First-principles data

With PBE, we obtain for CaAl2ZrO6 in #123 (remark: doubtful: it includes the strain energy of another functional's geometry) a formation energy of -2.9 eV atom⁻¹.
With HSE06@PBE, we obtain for LiAg3Cl4 in C2/m (-1.5% biaxial strain in the (001) plane) a calculated E_g^dir of 3.010 eV.
Calculations on Hf2WMo3N6 in #156 (-1.5% biaxial strain in the (0001) plane) with PBEsol yield a calculated VBM–CBM gap of 0.0 eV.
Calculations on VTi2NbSi8 in #38 (on the lattice of HfTi2NbSi8) with PBE yield a calculated VBM–CBM gap of 0.0 eV.